Computed values

film of Pnma NiSi(001) on P63/mmc WS2(0001) / r2SCAN+rVV10 (remark: this method failed a lab check: work of separation) / ideal work of separation 0.461 J/m^2